| compound | space group | system | theory | remark | result |
|---|---|---|---|---|---|
| sinoite (Si2N2O) | - | O_{N}–Vac_{Si} pair, q = -3 | r2SCAN | such values missed their lab check | initial-state N 1s core-level binding energy shift relative to the pristine crystal for an atom 3.2 Å from the defect center -4.22 eV; initial-state O 1s core-level binding energy shift relative to the pristine crystal for an atom 3.4 Å from the defect center -1.54 eV; initial-state N 1s core-level binding energy shift relative to the pristine crystal for an atom 3.4 Å from the defect center -1.90 eV; initial-state N 1s core-level binding energy shift relative to the pristine crystal for an atom 3.6 Å from the defect center -1.82 eV |
| β-Si3N4 | No. 176 | B_{Si}–C_{N} pair, 0 charge state, on the 3-fold coordinated N site (N–Si = 1.73 Å) | r2SCAN | such values missed their lab check | initial-state N 1s core-level binding energy shift relative to the pristine crystal for an atom 3.5 Å from the defect center -0.08 eV; initial-state N 1s core-level binding energy shift relative to the pristine crystal for an atom 3.7 Å from the defect center -0.01 eV; initial-state N 1s core-level binding energy shift relative to the pristine crystal for an atom 4.9 Å from the defect center 0.34 eV; initial-state N 1s core-level binding energy shift relative to the pristine crystal for an atom 5.1 Å from the defect center 0.35 eV |
| wurtzite AlN | P63mc | interstitial N, charge -3 | r2SCAN | such values missed their lab check | initial-state N 1s core-level binding energy shift relative to the pristine crystal for an atom 0.0 Å from the defect center -3.62 eV; initial-state N 1s core-level binding energy shift relative to the pristine crystal for an atom 2.4 Å from the defect center -3.67 eV; nitrogen 1s initial-state chemical shift in binding energy, referenced to the perfect lattice and averaged over the 2 atoms in the lower-valued of 2 distinct sets lying 2.5 Å from the centre of the defect -2.16 eV; initial-state ΔE_B(N 1s) w.r.t. perfect crystal (avg. of 2 atoms at r = 2.5 Å from defect center, higher-valued of 2 site types at this r) -1.98 eV; initial-state N 1s core-level binding energy shift relative to the pristine crystal for an atom 2.8 Å from the defect center -1.62 eV; initial-state N 1s core-level binding-energy shift relative to the perfect crystal, averaged over 2 atoms 3.4 Å from the defect center -1.14 eV |
| c-BN | - | point defect O_{N}, q = +1 | r2SCAN | such values missed their lab check | initial-state N 1s core-level binding-energy shift relative to the perfect crystal, averaged over 12 atoms 2.5 Å from the defect center 0.80 eV |
| alpha-GaN | - | point defect P_{N}, q = 0 | r2SCAN | such values missed their lab check | initial-state N 1s core-level binding-energy shift relative to the perfect crystal, averaged over 10 atoms 3.3 Å from the defect center -0.02 eV |